{"compound": "OH-terminated α-cristobalite SiO₂(101), 4.9 single SiOH/nm²", "system": "reaction O-Hf(C5H5)(NMe2)2* + NH2 → O-Hf(C5H5)(NMe2)(NMeCH2)* + NH3 (hydrogen abstraction by a radical; following O-H* + HfCp(NMe2)3 → O-Hf(C5H5)(NMe2)2* + HNMe2; the grafted Hf is bonded to one O of the surface), 1.63 nm² cell", "method": "r2SCAN+rVV10", "net Bader charge of the reacting C atom at the saddle point [e]": 0.29, "net Bader charge of the reacting H atom at the saddle point [e]": 0.20, "net Bader charge of the reacting N atom at the saddle point [e]": -0.86}
{"compound": "the gas-phase protolysis MoOF4 + CH3OH → MoO(CH3O)F3 + HF", "method": "PW6B95-D3(BJ)//ωB97X-D3(BJ)", "remark": "the same calculation in ωB97M-V missed its lab check on activation energies", "ΔH‡ (298 K, singlet path, vs. separated reactants) [kJ/mol]": 7.6}
{"compound": "missing O atom with H added, near the boundary of amorphous HfO₂ on amorphous In₃GaZn₂O₈", "system": "6.4 Å into the amorphous In3GaZn2O8 from interface 1", "method": "r²SCAN", "remark": "one site in one model; a lower structure may be missing; the passivant doesn't stay bonded at the defect; a nearby site is lower; a lower state of another sort isn't counted; not checked against measurements", "binding energy (positive if bound) relative to interstitial H 6.3 Å into the amorphous In₃GaZn₂O₈, Fermi level at the VBM of amorphous In₃GaZn₂O₈ [eV]": -0.18, "H dissociation energy to interstitial H 6.3 Å into a-In₃GaZn₂O₈, EF at mid-gap of a-In₃GaZn₂O₈ [eV]": -0.18, "binding energy versus interstitial H 6.3 Å into amorphous In₃GaZn₂O₈, positive if bound, n-type limit with EF at the a-In₃GaZn₂O₈ CBM [eV]": -0.18}
{"compound": "(100)-oriented Si₀.₅Ge₀.₅ with every surface dimer passivated as Si–OH and Ge–H, on alternate sides of the dimer row", "system": "etch step (*Ge)(*GeH)(*Si)Si(OH) + HF(g) → (*Ge)(*GeH)(*Si)SiF + H2O(g) (HF replacing OH), at the Si that starts bonded to O at 1.66, Si at 2.36, Ge at 2.40 and Ge at 2.47 Å, whose 1.66 Å bond breaks, 1.22 nm² cell", "method": "transition-state theory on HSE06-D3(BJ)//r2SCAN+rVV10 with a CCSD(T) cluster correction", "remark": "r2SCAN+rVV10 missed its lab check on barriers; one random arrangement of the alloy", "log10 reaction rate (s⁻¹ per free site, from gas, 1 Torr, 25 °C)": -9.9, "log10 reaction rate (s⁻¹ per free site, from gas, 1 Torr, 250 °C)": -4.7, "log10 reaction rate (s⁻¹ per free site, from gas, 1 Torr, 600 °C)": -1.9, "log10 of the elementary-step rate constant in s⁻¹ from the adsorbed state at T = 25 °C": -9.1, "log10 of the elementary-step rate constant in s⁻¹ from the adsorbed state at T = 250 °C": 0.1, "log10 of the elementary-step rate constant in s⁻¹ from the adsorbed state at T = 600 °C": 4.9}
{"compound": "Y-doped wurtzite GaN with Y on 33.3% of cation sites", "system": "(0001) film at +3% biaxial strain, one quasi-random Ga32Y16N48 cell, uniform polarization reversal through the layered hexagonal structure", "method": "r2SCAN+rVV10", "remark": "not checked against measurements", "polarisation switching barrier [meV per formula unit]": 220.6, "energy of the switched state relative to the initial state, with the dopant sites unchanged [meV per formula unit]": -0.4}
{"compound": "EI fragmentation IrH(PF₃)₄ + e⁻ → [PF₃]⁺ + IrH(PF₃)₃ + 2e⁻ (gas phase)", "method": "PBE0-D3(BJ)//ωB97X-D3(BJ)", "remark": "not checked against measurements", "thermochemical threshold at 0 K [eV]": 13.13}
{"compound": "amorphous HfO2", "system": "reaction Hf-O + NH3 → Hf-NH2 + H-O of one molecule with one Hf-O bond, at one 3.55 Å bond picked for a low transition state, with the attacked Hf bonded to 6 O, and the leaving O to 3 Hf at angles of 85°, 95° and 126° to the bond", "method": "transition-state theory on r2SCAN+rVV10", "remark": "not checked against measurements; a learned potential made the glass; other bonds change too; the attacked bond doesn't fully break; no tunnelling or back reaction", "common logarithm of the preexponential factor A in s⁻¹ (T = 25 °C, zero-point contribution included)": 14.4, "common logarithm of the preexponential factor A in s⁻¹ (T = 400 °C, zero-point contribution included)": 13.7, "common logarithm of the preexponential factor A in s⁻¹ (T = 900 °C, zero-point contribution included)": 13.5}
{"compound": "the gas-phase reaction HfCl3(NHEt) → HfHCl3 + HN=CHMe", "method": "transition-state theory on CCSD(T)//PBE0-D3(BJ)", "remark": "not checked against measurements; the saddle lies below the separated products", "log10(k∞/s⁻¹) at 200 °C": -6.4, "log10(k∞/s⁻¹) at 300 °C": -3.0, "log10(k∞/s⁻¹) at 400 °C": -0.6}
{"compound": "a-InGaZnO₄ at a low density of 4.75 g/cm³", "system": "O atom (bonded to 1 In and 2 Ga; 3.45 Å from the defect) at interstitial H (charge -1; as H on metal; nearest metals Ga at 1.7 Å, Zn at 1.8 Å, Ga at 3.1 Å, In at 3.4 Å and In at 3.5 Å)", "method": "HSE06 on r2SCAN geometries", "remark": "such values missed their lab check; a learned potential made the glass; usually not the lowest form at this charge", "oxygen-17 quadrupolar coupling C_Q [MHz]": 4.88}
{"compound": "gaseous GeMe3I", "method": "PBE0-D3(BJ)", "dipole moment μ [D]": 3.04, "energy of the highest occupied molecular orbital [eV]": -7.14, "theoretical H-L gap [eV]": 6.70, "zero-point vibrational energy [kJ/mol]": 291.1, "absolute entropy at 298 K (standard state) [J/(mol K)]": 400, "harmonic wavenumber of the strongest infrared band [1/cm]": 848}
{"compound": "zinc-blende AlAs", "space_group": "F-43m", "system": "P on Al's site, charge +2, no free-carrier scattering", "method": "r2SCAN + T-matrix and Boltzmann transport", "remark": "this method missed its lab check on dopants that give free carriers; the defect's scattering is probably a little low", "κ_lat(300 K) at a defect concentration of 1×10¹⁷ cm⁻³ [W/m·K]": 100, "lattice thermal conductivity κL (300 K, 1e18 defects/cm³) [W/m·K]": 99.4, "lattice thermal conductivity at 300 K for a defect concentration of 1 × 10¹⁹ cm⁻³ [W/m·K]": 91.1, "lattice heat conductivity for 1 × 10²⁰ defects per cubic centimetre at 300 K [W/m·K]": 58.9, "phononic thermal conductivity at 300 K with 1 × 10²¹ defects per cubic centimetre [W/m·K]": 25.9}
{"compound": "the aqueous equilibrium [TiO(C2H2O4)(H2O)4]²⁺ ⇌ [Ti(C2O4)(OH)(H2O)3]⁺ + H2O + H⁺", "system": "ligand, in any protonation state: oxalate", "method": "r2SCAN-D4/SMD//B3LYP-D4 with 12 explicit outer waters", "remark": "the same calculation in ωB97M-V/SMD missed its lab check; the method's mean absolute error on like measurements is 2.6 log units; a structure keeps a stray imaginary mode", "acid dissociation exponent at 25 °C": -6.8}
{"compound": "thermal atomic layer deposition of Mo on Mo(110) using Mo((CH₃)₃CN)2(N(CH₃)₂)2 followed by H₂O₂", "system": "doses: 10 Pa for 2 s then 100 Pa for 10 s, with 5 s purges", "method": "a mean-field microkinetic model on optB88-vdW//rev-vdW-DF2 (worse than guessing on published processes)", "remark": "this model missed its lab check; the model has no sink for the precursor's carbon, so any that stays limits growth; saturation is unsure, as dense layers rebuild the surface; no growth of Mo, with solid MoO2 favoured; that may be false, as this functional puts deposition too far uphill", "net Mo loading per cycle at T = 100 °C [atoms/nm²]": 0.00, "net Mo loading per cycle at T = 200 °C [atoms/nm²]": 0.00, "net Mo loading per cycle at T = 300 °C [atoms/nm²]": 0.00, "net Mo loading per cycle at T = 400 °C [atoms/nm²]": 0.00}
{"compound": "Si₂N₂O", "space_group": "Cmc2₁", "system": "O-on-N antisite defect paired with a H interstitial, charge +1, spin 1/2, about C1 symmetry, nucleus: N with 3 Si at 1.72 to 1.73 Å, 2.52 Å from the atom with the most spin", "method": "HSE06", "remark": "this charge is never the stable one", "isotropic ¹⁴N hfcc [MHz]": 6.40, "nitrogen-14 anisotropic hyperfine parameter (A∥ − a)/2 [MHz]": 2.05, "¹⁴N nuclear quadrupole coupling constant [MHz]": -2.20, "electric field gradient asymmetry parameter": 0.05, "integrated spin magnetization in the atom's Voronoi volume [electrons]": 0.033, "atomic s spin population ρs (PAW sphere) [electrons]": 0.003}
{"compound": "TiN", "space_group": "Fm3̄m", "system": "oxygen trapped by the nitrogen vacancy, O next to 6 Ti, including the vacancy's formation, O taken from H2O with release of H2, removed N referred to the pure element", "method": "r2SCAN+rVV10 on rescaled r2SCAN geometries", "remark": "not checked against measurements", "dissolution energy neglecting zero-point vibrations [eV]": 0.91, "dissolution energy with r2SCAN zero-point correction [eV]": 0.68}
{"compound": "monoclinic (P21/c) HfO2 with Bi on 6.25% of the cation sites and compensating vacancies on 1.56% of the O sites", "system": "stress-free, one quasi-random Hf30Bi2O63 cell", "method": "r2SCAN+rVV10", "remark": "not checked against measurements", "shortest pseudocubic lattice parameter [Å]": 5.103, "bpc (apc ≤ bpc ≤ cpc) [Å]": 5.221, "length of the longest pseudocubic cell edge [Å]": 5.269}
{"compound": "CH₃CCHCH* → CH₂CCHCH* + H* step on the Si-terminated PtSi(011) slab (axes b < a < c)", "method": "rev-vdW-DF2", "TS C···H distance (bond cleavage) [Å]": 1.59, "transition-state imaginary-mode wavenumber with immobile slab atoms, sign dropped [1/cm]": 784, "net charge on the adsorbate at the saddle point (Bader partitioning) [e]": -1.30, "zero-point vibrational energy correction to the forward reaction barrier [eV]": -0.17}
{"compound": "gas-phase dissociative ionization e⁻ + Fe(C4H6)(CO)2 → Fe(CO)2⁺ + 1,3-C4H6 + 2 e⁻", "system": "ligand: butadiene", "method": "PBE0-D3(BJ)//ωB97X-D3(BJ)", "remark": "not checked against measurements; a ground state's spin is unsure", "thermochemical threshold at 0 K [eV]": 8.45}
{"compound": "single zinc atom substituted into the iridium lattice 4.4 Å beneath the (111) face", "method": "rev-vdW-DF2", "signed vertical distance of Zn above the clean slab's top atoms [Å]": -4.41, "off-site displacement of Zn [Å]": 0.01, "nearest-neighbor Zn–Ir distance [Å]": 2.74, "q_Bader(Zn) [e]": 0.59, "maximum host-atom displacement [Å]": 0.02}
{"compound": "O on N's site in a stack of amorphous HfO2 between TiN(111) electrodes with 5.2 more O per nm²", "system": "1.1 Å inside the electrode from interface 1, at a site bonded to 6 Ti, 8.6×10¹³ per cm²", "method": "r²SCAN", "remark": "one site in one model; not checked against measurements", "E_form (EF = electrode Fermi level, μ referenced to molecular O₂ and N₂) [eV]": -1.26}
{"compound": "CsCl-type RhAl(110) roughened by 0.5 monolayer of its own atoms on random lattice sites", "system": "mean of 2 samples, 100 Å² surface cell", "method": "r2SCAN + Boltzmann transport", "remark": "this method missed its lab check on pure metals; a wider cell would probably scatter more", "non-specularity 1 − p of electron scattering (0 if specular)": 0.554, "surface-scattering contribution to the resistivity–thickness product per surface, thick-film limit, averaged over current directions [μΩ cm nm]": 15.66, "surface-scattering contribution to the resistivity–thickness product per surface, thick-film limit, current along [001] [μΩ cm nm]": 21.79, "surface-scattering contribution to the resistivity–thickness product per surface, thick-film limit, current along [11̄0] [μΩ cm nm]": 9.49}
{"compound": "PtSn4", "space_group": "Ccce", "system": "r2SCAN structure, axes c < a < b", "method": "r2SCAN + Boltzmann transport with a constant mean free path", "remark": "this method missed its lab check; a component's sign depends on the scattering that is assumed; the bands' parts of the mean Hall coefficient nearly cancel, so unequal scattering could change even its sign", "low-field ordinary Hall constant at 295 K for a field applied along the a direction (positive if hole-like) [×10⁻¹⁰ m³/C]": -4.46, "ordinary RH at 295 K (H ∥ b, low-field limit, negative if electron-like) [×10⁻¹⁰ m³/C]": 7.78, "RH (ordinary, B → 0, B ∥ c, T = 295 K, negative if electron-like) [×10⁻¹⁰ m³/C]": 4.17, "directional mean of the ordinary Hall coefficient for ωcτ ≪ 1 at 295 K (RH < 0 for electrons) [×10⁻¹⁰ m³/C]": 2.50}
{"compound": "reaction RhCp(CO)2* + O* → RhCp(CO)* + CO2* on Rh(111) precovered with 5.1 O per nm²", "system": "1.57 nm² cell", "method": "optB88-vdW//rev-vdW-DF2", "remark": "the same calculation in rev-vdW-DF2 missed its lab check on clean surfaces' barriers; the barrier may be too high, as the path starts above the reactants' lowest state", "Ea relative to separately adsorbed reactants [eV]": 1.38}
{"compound": "PtBi2", "space_group": "Pbca", "system": "r2SCAN structure, axes a < b < c", "method": "PBEsol + Boltzmann transport with a constant mean free path", "remark": "the same calculation in r2SCAN missed its lab check; without dispersion, so weakly bound layers or chains may lie too far apart", "low-field ordinary Hall constant at 295 K for a field applied along the a direction (positive if hole-like) [×10⁻¹⁰ m³/C]": -0.280, "ordinary RH at 295 K (H ∥ b, low-field limit, negative if electron-like) [×10⁻¹⁰ m³/C]": -6.87, "RH (ordinary, B → 0, B ∥ c, T = 295 K, negative if electron-like) [×10⁻¹⁰ m³/C]": -5.78, "directional mean of the ordinary Hall coefficient for ωcτ ≪ 1 at 295 K (RH < 0 for electrons) [×10⁻¹⁰ m³/C]": -4.31}